First-principles data

## ScZn3 (0001) (space group No. 194), 8.6 Å film
GGA-PBE results
density of electronic states g(E) within roughly 0.2 eV on either side of the Fermi level: 0.416 states/eV per atom

## Sr2CuO3 (100) (space group No. 71), 5.3 Å film
GGA-PBEsol results
density of electronic states g(E) within roughly 0.2 eV on either side of the Fermi level: 0.287 states/eV per atom

## L10 NiCu (space group P4/mmm)
GGA-PBE results
remark: doubtful
density of electronic states g(E) within roughly 0.2 eV on either side of the Fermi level: 1.137 states/eV per atom

## TaNi3 (space group Pmmn), (100) surface, 4.2 Å film
GGA-PBEsol results
density of electronic states g(E) within roughly 0.2 eV on either side of the Fermi level: 0.736 states/eV per atom